With r²SCAN, we obtain for C replacing Si at the Σ3 (111)[1-10] symmetrical tilt grain boundary in C1 NiSi2 (one solute per 0.88 nm² of boundary area) (remark: not checked against measurements) a free-surface segregation energy from its most stable form, off the lattice sites beside an empty Si site, in bulk NiSi2 (negative if bound) (solute at its most stable site on either fracture surface) of -0.76 eV.